First-principles data

Task: estimate the LAK on r2SCAN geometries result for an O atom (bonded to 2 Ga and 1 Zn; 2.18 Å from the defect) at interstitial H (charge +1; as a hydroxyl; nearest metals Zn at 2.4 Å, In at 2.7 Å, Zn at 2.9 Å, Ga at 3.0 Å and Zn at 3.0 Å) in a-InGaZnO4 (cooling rate 3 K/ps) (remark: such values missed their lab check; a learned potential made the glass; includes a lasting rearrangement of the glass).
Answer: ¹⁷O QCC (C_Q) -4.41 MHz